## InGaZnO₄ (amorphous, low density, 5.53 g/cm³), Ga atom (bonded to 4 O; 3.71 Å from the defect) at interstitial H (charge +1; as a hydroxyl; nearest metals Zn at 2.3 Å, Zn at 2.4 Å, In at 2.5 Å, Ga at 2.7 Å and Ga at 3.4 Å)
HSE06 on r2SCAN geometries results
remark: such values missed their lab check; a learned potential made the glass
quadrupole coupling C_Q of ⁷¹Ga: 13.3 MHz

## a-In-Ga-O (cation ratio In:Ga = 3:1), Ga atom (neighbours O at 1.80, 1.85, 1.88 and 1.89 Å; nearest metal In at 2.96 Å; 2.99 Å from the defect) at an O vacancy (charge +2; the missing O was bonded to 2 In and 1 Ga; nearest metals In at 2.4 Å, In at 2.5 Å, Ga at 3.0 Å, In at 3.2 Å and Ga at 3.4 Å)
LAK on r2SCAN geometries results
remark: such values missed their lab check; a learned potential made the glass
quadrupole coupling C_Q of ⁷¹Ga: 28.8 MHz
field-gradient asymmetry η: 0.49

## amorphous phase of In-Ga-Zn-O with 1:3:2 cation stoichiometry, Ga atom (bonded to 4 O; 2.50 Å from the defect) at interstitial H (charge +1; as a hydroxyl; nearest metals Ga at 2.4 Å, Ga at 2.5 Å, Ga at 2.5 Å, Ga at 2.7 Å and In at 3.2 Å)
LAK on r2SCAN geometries results
remark: such values missed their lab check; a learned potential made the glass
quadrupole coupling C_Q of ⁷¹Ga: -27.9 MHz

## amorphous In-Ga-Zn oxide (In:Ga:Zn = 1:1:4), Ga atom (bonded to 4 O; 3.00 Å from the defect) at an O vacancy holding one H (charge +1; as H on metal; the missing O was bonded to 1 In and 2 Zn; nearest metals Zn at 1.8 Å, In at 2.0 Å, Zn at 3.0 Å, Zn at 3.1 Å and Ga at 3.1 Å)
r2SCAN results
remark: such values missed their lab check; a learned potential made the glass
quadrupole coupling C_Q of ⁷¹Ga: 21.8 MHz
field-gradient asymmetry η: 0.31

## amorphous phase of In-Ga-Zn-O with 2:2:1 cation stoichiometry, Ga atom (bonded to 5 O; 2.67 Å from the defect) at interstitial H (charge -1; as a hydroxyl; nearest metals Ga at 2.7 Å, Zn at 2.7 Å, In at 2.9 Å, In at 2.9 Å and In at 3.1 Å)
HSE06 on r2SCAN geometries results
remark: such values missed their lab check; a learned potential made the glass; metals trap two of the electrons, and in HSE06 such forms are almost never as stable as charge +1
quadrupole coupling C_Q of ⁷¹Ga: 14.8 MHz

## Ga₂O₃ with an amorphous structure, Ga atom (bonded to 5 O at 1.85 to 2.11 Å), defect-free, quenched sample 1
r2SCAN with semicore states results
remark: such values missed their lab check; a learned potential made the glass
quadrupole coupling C_Q of ⁷¹Ga: -22.4 MHz

## amorphous phase of In-Ga-Zn-O with 3:1:1 cation stoichiometry, Ga atom (bonded to 5 O; 3.76 Å from the defect) at an O vacancy (charge 0; the missing O was bonded to 3 In; nearest metals In at 1.7 Å, In at 2.0 Å, In at 2.6 Å, Zn at 3.3 Å and In at 3.6 Å)
LAK on r2SCAN geometries results
remark: such values missed their lab check; a learned potential made the glass
quadrupole coupling C_Q of ⁷¹Ga: 13.1 MHz

## a-Ga-Zn-O (cation ratio Ga:Zn = 2:1), Ga atom (bonded to 4 O; to 5 O without the defect; 2.31 Å from the defect) at an O vacancy (charge 0; the missing O was bonded to 3 Ga; nearest metals Ga at 1.4 Å, Ga at 1.6 Å, Ga at 2.3 Å, Zn at 3.2 Å and Ga at 3.3 Å)
LAK on r2SCAN geometries results
remark: such values missed their lab check; a learned potential made the glass; the sign means little, as η is near 1
quadrupole coupling C_Q of ⁷¹Ga: 14.3 MHz

## a-In-Ga-O (cation ratio In:Ga = 1:1), Ga atom (bonded to 4 O; to 5 O without the defect; 2.35 Å from the defect) at interstitial H (charge +1; as a hydroxyl; nearest metals Ga at 2.3 Å, Ga at 2.3 Å, Ga at 2.5 Å, Ga at 2.9 Å and In at 3.2 Å)
LAK on r2SCAN geometries results
remark: such values missed their lab check; a learned potential made the glass
quadrupole coupling C_Q of ⁷¹Ga: -13.6 MHz

## a-Ga-Zn-O (cation ratio Ga:Zn = 1:2), Ga atom (bonded to 4 O; 2.80 Å from the defect) at interstitial H (charge +1; as a hydroxyl; nearest metals Ga at 2.4 Å, Zn at 2.5 Å, Zn at 2.6 Å, Ga at 2.8 Å and Zn at 3.1 Å)
HSE06 on r2SCAN geometries results
remark: such values missed their lab check; a learned potential made the glass
quadrupole coupling C_Q of ⁷¹Ga: -9.4 MHz

## amorphous phase of In-Ga-Zn-O with 2:1:1 cation stoichiometry, Ga atom (bonded to 4 O; 2.65 Å from the defect) at interstitial H (charge +1; as a hydroxyl; nearest metals In at 2.5 Å, Ga at 2.7 Å, In at 2.7 Å, In at 2.8 Å and In at 3.1 Å)
LAK on r2SCAN geometries results
remark: such values missed their lab check; a learned potential made the glass
quadrupole coupling C_Q of ⁷¹Ga: -18.3 MHz

## amorphous phase of In-Ga-Zn-O with 2:3:1 cation stoichiometry, Ga atom (neighbours O at 1.79, 1.80, 1.87 and 1.91 Å; nearest metal Zn at 2.93 Å; 2.42 Å from the defect) at interstitial H (charge +1; as a hydroxyl; nearest metals Ga at 2.4 Å, Ga at 2.5 Å, Ga at 2.8 Å, Ga at 2.8 Å and In at 3.2 Å)
HSE06 on r2SCAN geometries results
remark: such values missed their lab check; a learned potential made the glass
quadrupole coupling C_Q of ⁷¹Ga: 26.3 MHz
field-gradient asymmetry η: 0.37